First-principles data

Q: What does r2SCAN+rVV10 give for Bi10Se3 (R-3m)?
A: The calculated bandgap energy is 0.00 eV.

Q: What does DFT-r2SCAN give for Cu72PbSi23 (P-6m2)?
A: The enthalpy of formation is -0.03 eV per atom.

Q: What does DFT-r2SCAN give for HfCo2B2 (I4/mmm)?
A: The incompressibility is 263 GPa.

Task: estimate the DFT-r2SCAN result for CaZnO2 (Pnma).
Answer: E_b (hydrogenic donor) 18.4 meV, hydrogenic donor radius 20.1 angstrom and static dielectric constant for point-charge screening 19.3

Q: What does DFT-r2SCAN give for a (20-1)-oriented surface of Cu4Al4(SO4)7(SeO4) (Cm)?
A: The surface energy σ is 0.43 J m⁻².

Q: What does r2SCANh give for Sr2TaN3 (C2/c)?
A: The calculated bandgap energy is 3.53 eV.

Task: estimate the DFT-r2SCAN result for ThPtGa (P-62m).
Answer: magnetization M 0.00 μB per atom

Q: What does DFT-r2SCAN give for Ag2AuBr6 (P-1)?
A: The magnetization M is 0.00 μB per atom.

Q: What does DFT-r2SCAN give for MgMo2O7 (P21/c)?
A: The incompressibility is 32 GPa.

Q: What does HSE06 with spin-orbit coupling where it matters, averaged at 300 K, over all directions give for Cu2ZnSnTe2Se2 (C2) (carriers: holes)?
A: The direction-averaged hole mass from HSE06 is 0.36 mₑ.

Task: estimate the DFT-r2SCAN result for NiIrSi (100) (Pnma) (spin-paired calculation).
Answer: surface energy σ 1.79 J m⁻²

Task: estimate the DFT-HSE06 result for ordered MgTe0.75S0.25 (Pmm2).
Answer: calculated minimum direct band gap 2.73 eV and calculated band gap with SOC 2.55 eV

Task: estimate the DFT-r2SCAN result for PbGa4O7 (Pmn21).
Answer: calculated bandgap energy 3.55 eV

Task: estimate the r2SCAN+rVV10 result for LaAsO4 (P21/c).
Answer: magnetization M 0.00 μB per atom

When SrHfO3 (orthorhombic perovskite, Pnma) is measured, the density is 7.6 g/cm³.
Task: estimate the DFT-r2SCAN result for SrHfO3 (R-3).
Answer: ρ 7.05 g/cm^3, energy above the convex hull of competing phases 86 meV atom⁻¹ and cohesive energy of the solid 6.90 eV per atom

Q: What does r2SCAN+rVV10 give for Mg3Pd4Si (P4/mmm)?
A: The ρ is 7.23 g/cm^3, the energy above the convex hull of competing phases is 63 meV atom⁻¹, the cohesive energy of the solid is 4.13 eV per atom and the electronic DOS g(E_F) is 0.35 per eV per atom.

Task: estimate the r2SCAN+rVV10, against HSE06's band edges result for S on Ru's site in RuO4 (P-43n).
Answer: acceptor transition level relative to the valence band maximum 2.82 eV and depth of the deepest CTL from the closest band edge 0.74 eV

Q: What does r2SCAN+rVV10 give for Sr2Al2SiO7 (P-421m)?
A: The magnetization M is 0.00 μB per atom.

Task: estimate the DFT-r2SCAN result for La4Sc4BO10 (C2/m).
Answer: volume per atom 14.3 Å3/atom

Q: What does DFT-r2SCAN give for Sc2Ni12P7 (10-10) (P-6) (slab: large)?
A: The F adsorption energy (r2SCAN) is -1.969 eV.

Task: estimate the OFR2 result for TaPd8 (I4/mmm).
Answer: magnetization M 0.00 μB per atom

Task: estimate the DFT-HSE06 result for Ba7MgGe8O24 (P1).
Answer: magnetization M 0.00 μB per atom

Task: estimate the DFT-r2SCAN result for ScIr6Si4 (P-6m2).
Answer: volume per atom 14.4 Å3/atom

Task: estimate the DFT-r2SCAN result for ZrCuGa (10-13) (P63/mmc).
Answer: WF 3.77 eV